Computed values

hybrid DFT (HSE06) run on CdLaAsO (P4/nmm) finished: calculated Eg^dir = 1.84 eV, calculated band gap including spin-orbit coupling = 1.74 eV
hybrid DFT (HSE06) run on PtCuBa2O6 (P-3m1) finished: calculated Eg^dir = 0.42 eV
r2SCAN+rVV10 run on C15H12Cl2O2 (P-1) finished: calculated Eg^dir = 3.92 eV
hybrid DFT (HSE06) run on Bi4PtMg10 (I4/m) finished: calculated Eg^dir = 0.65 eV, calculated band gap including spin-orbit coupling = 0.18 eV, calculated lowest direct energy gap with spin–orbit effects = 0.18 eV
hybrid DFT (HSE06) run on Sr2Na4SiP4 (Cc) finished: calculated Eg^dir = 1.64 eV, calculated band gap including spin-orbit coupling = 1.63 eV
hybrid DFT (HSE06) run on V6PbO11 (C2/m) finished: calculated Eg^dir = 1.25 eV
hybrid DFT (HSE06) run on VNa6O5Br (F-43m) finished: calculated Eg^dir = 4.14 eV, calculated band gap including spin-orbit coupling = 4.12 eV
hybrid DFT (HSE06) run on Dy2SiAt2 (R-3m) (remark: 4f levels left out) finished: calculated Eg^dir = 0.83 eV
hybrid DFT (HSE06) run on MoPaK2O6 (I4/mmm) finished: calculated Eg^dir = 1.52 eV
hybrid DFT (HSE06) run on Cu2RbI3 (Pnma) finished: calculated Eg^dir = 3.62 eV, calculated band gap including spin-orbit coupling = 3.40 eV, calculated lowest direct energy gap with spin–orbit effects = 3.40 eV
hybrid DFT (HSE06) run on Sr2IrO5 (Pnma) finished: calculated Eg^dir = 2.00 eV
GW (G₀W₀@r2SCAN) run on MgNb4O10 (P1) finished: calculated Eg^dir = 1.22 eV, quasiparticle weight at the valence band maximum = 0.70, Z factor at the conduction band edge = 0.72, calculated band gap including spin-orbit coupling = 1.18 eV, calculated lowest direct energy gap with spin–orbit effects = 1.21 eV
hybrid DFT (HSE06) run on ordered TlI0.5Cl0.5 (R3m) finished: calculated Eg^dir = 2.88 eV, calculated band gap including spin-orbit coupling = 2.37 eV, calculated lowest direct energy gap with spin–orbit effects = 2.55 eV
DFT (r2SCAN) run on GaKH3BP2O10 (C2/c) finished: calculated Eg^dir = 5.89 eV
hybrid DFT (HSE06) run on ZrSc3Li3S8 (R-3m) finished: calculated Eg^dir = 2.22 eV, calculated band gap including spin-orbit coupling = 2.18 eV
hybrid DFT (HSE06) run on UCrSe4 (P2/m) finished: calculated Eg^dir = 1.43 eV